Ni10Mg13O24 (P-1, #2), temperature: 300 by r2SCAN+U => four-phonon scattering fraction for heat-carrying modes at 300 K from the Boltzmann transport equation with r2SCAN+U 3.1 %, thermal-conductivity-weighted median phonon mean free path Λ_50 at 300 K (Boltzmann transport, r2SCAN with Hubbard U) 229.1 nm